DFT results

Calculations on the KAuTe2 (100) surface in P4/mbm (slab thickness = 16.1 Å) with WC yield a valence band maximum below the vacuum level of 5.10 eV. With HSE06, we obtain for the (100) surface of PtSnS in Pca21 (12.2 Å film) a CBM depth below vacuum of 4.49 eV. With HSE12s, we obtain for the LaSeO3F (010) surface in P2_1/m (slab thickness = 7.4 Å) (remark: doubtful: the cells may differ in a second way, such as a distortion that only some of them made, so their differences needn't come from the stated change) a calculated band-gap energy of 6.02 eV. With r2SCAN+SOC, we obtain for a silicon dopant on an aluminum site (Si_Al) (next to 6 Al and 8 Ru) in Ru3AuAl4 in Pmmm (1/16 substitution) (remark: doubtful: it includes the strain energy of another functional's geometry) a substitution energy E_sub of 0.27 eV. Calculations on a neutral scandium vacancy (V_Sc) (next to 6 S) in Sc4SbS3 in P6_3/mmc (supercell of 48 atoms) with r²SCAN yield a mean outward displacement of first-shell atoms from the defect site of 0.029 Å and a greatest distance moved by any host atom of 0.082 Å. With PET-OMat-S (machine-learned potential), we obtain for KScTe4 in P4/nbm a bulk modulus B of 28 GPa. With HSE06, we obtain for the Ca2MgO3 (001) surface in Immm (slab thickness = 14.6 Å) a ⟨dNN⟩ of 2.212 Å, a film thickness measured between the outermost atomic centers of 12.85 Å and a minimum nearest-neighbour distance of 2.078 Å. With AM05, we obtain for LuCuIn in P-62m (remark: doubtful) an average DOS within approximately ±0.2 eV of the Fermi level of 0.406 states/eV per atom. With r2SCAN+D4, we obtain for ICl in Cm a calculated width of the largest electronic gap close to EF of 2.109 eV and a calculated occupied-unoccupied gap of 2.109 eV. With PBEsol, we obtain for RuCoCuAl in F-43m an average DOS within approximately ±0.2 eV of the Fermi level of 1.180 states/eV per atom, a mean Fermi speed of 2.689 10⁵ m/s, a DOS spin polarization near EF of -41.04 %, a G_VRH of 76.64 GPa, an E_Hill of 204.1 GPa and a stiffness matrix element C11 of 240.6 GPa. Calculations on an indium dopant on a tin site (In_Sn) in HfSnPt2S8 in Cm (1/4 substitution) with rVV10 yield a calculated width of the largest electronic gap close to EF of 0.588 eV and a calculated occupied-unoccupied gap of 0.000 eV. With HSE06, we obtain for HfZrPt2GaBi in I-4 an average volume per atom of 21.1 Å^3/atom. Calculations on Ba2Cu2SSe2 in P-1 with B3PW91 yield a calculated band-gap energy of 2.41 eV. Calculations on a tungsten dopant on a vanadium site (W_V) (13-fold site) in V3Pd2 in I4/mmm (1/15 substitution) with r²SCAN yield a lattice constant a of 2.992 Å, a unit-cell edge length c of 15.65 Å, an average of the 13 shortest interatomic distances from the doping site of 2.752 Å and a lattice volume change on a per-atom basis of 0.830 %. With HSE06, we obtain for a boron dopant on an oxygen site (B_O) (4-fold site) in Pb3O4 in Pbam (1/16 substitution) a substitution energy E_sub of 5.93 eV. With PBEsol, we obtain for the ScRhPtZn (110) surface in F-43m (slab thickness = 8.8 Å) a surface energy σ of 1.67 J m-2. Calculations on TiV14W12 in I4/mmm with optB86b-vdW yield an average DOS within approximately ±0.4 eV of the Fermi level of 1.068 states/eV per atom. With HSE06, we obtain for the RuCo3 (10-10) surface in P-3m1 (slab thickness = 4.4 Å) an average DOS within approximately ±0.2 eV of the Fermi level of 0.359 states/eV per atom, a DOS spin polarization near EF of -21.96 % and a largest local magnetic moment (spin contribution) of 2.199 μB. Calculations on the Sc5RuAl4 (110) surface in P4/mmm (slab thickness = 4.7 Å) with r²SCAN yield a work function Φ of 3.49 eV. With AM05, we obtain for the CoPt2Pd2 (110) surface in I4/mmm (slab thickness = 7.6 Å) an average DOS within approximately ±0.2 eV of the Fermi level of 1.328 states/eV per atom, a DOS spin polarization near EF of -27.99 % and a largest local magnetic moment (spin contribution) of 2.065 μB. With MACE-MPA-0 (machine-learned potential), we obtain for a lead dopant on an antimony site (Pb_Sb) in RbLi2SbBr6 in R-3 (1/4 substitution) a substitution energy E_sub of -0.38 eV. With HISS, we obtain for the LiBaBi (100) surface in P4/nmm (slab thickness = 10.0 Å) a calculated direct band gap of 1.150 eV. Calculations on the Tl2ReCl6 (111) surface in Fm-3m (slab thickness = 16.9 Å) with PBEsol (remark: not the ground state) yield a valence band maximum below the vacuum level of 5.55 eV. With r²SCAN, we obtain for the Ca2LaSbO6 (001) surface in P2_1/c (slab thickness = 8.2 Å) (remark: doubtful: the cells may differ in a second way, such as a distortion that only some of them made, so their differences needn't come from the stated change) a valence band maximum below the vacuum level of 4.89 eV.